Simulation summary

1. cerium osmium rhodium boride CeOs2RhB2 (No. 65): DFT (r2SCAN) magnetic moment per atom 0.08 μB per atom
2. YFe2Ge2 (I4/mmm): DFT (r2SCAN) magnetic moment per atom 1.06 μB per atom
3. barium gold hydride Ba3AuH5 (No. 187): DFT (r2SCAN) magnetic moment per atom 0.00 μB per atom
4. CuPt-ordered Ga2AsP: optB86b-vdW magnetic moment per atom 0.00 μB per atom